First-principles data

When MgZnSn₂O₆ in R3, No. 146 is calculated with PBEsol, the E_form is -1.9 eV atom⁻¹. When ordered HgSe₀.₅Te₀.₅ in P3m1, No. 156 is calculated with PBEsol, the E_form is -0.2 eV atom⁻¹. When MgTi2O5 (Cmcm) is measured, the formation enthalpy is -2509.3 kJ/mol (298 K, solution calorimetry). We ran TPSS on karrooite (MgTi₂O₅) (remark: doubtful: it includes the strain energy of another functional's geometry) and found that its E_form is -3.1 eV atom⁻¹. When FeIrNi2 in Fm-3m is calculated with r²SCAN (remark: doubtful: it includes the strain energy of another functional's geometry), the E_form is 0.4 eV atom⁻¹.